Computed values

Crystal; Space group; Case; Theory; dNN(N–Te) at q = 0 [Å]; dNN(N–Te) at q = -1 [Å]
trigonal Te; P3_121, #152; N_{i}; HSE06 hybrid DFT; 2.00; 1.94